First-principles data

At the r2SCAN+rVV10 level, initially bare Ag(111), after adsorbing 6.9 Br per nm² (0.86 nm² cell) (remark: a rebuilt layer, which a real surface needn't reach; from a provisional projection) shows a mean ICOHP per Br–Ag bond, added Br with 3 Ag neighbours of -0.91 eV and a mean BO(Br–Ag) by ICOBI, added Br bonded to 3 Ag of 0.16.